amorphous SiO2 with 4.1 OH per nm², surface O atom (bonded to Si, and to C of the adsorbate; 0.4 Å below the adsorbate-free surface's top heavy atom) beside reacted CF2 (inserted into a surface Si-O bond), coverage 0.69 per nm² by PBEsol ΔSCF on r2SCAN+rVV10 geometries (remark: its lab check passed, but had no case like this; one small patch, and a learned potential made the glass; the surface is metastable, as it has a lower form; other products may be lower) -> O 1s core ionization energy (relative to the vacuum level of the surface with no adsorbate, calibrated using one experimental peak) 538.72 eV, oxygen 1s core-electron binding energy shift (ΔCEBE) from the same level in the substrate 0.56 eV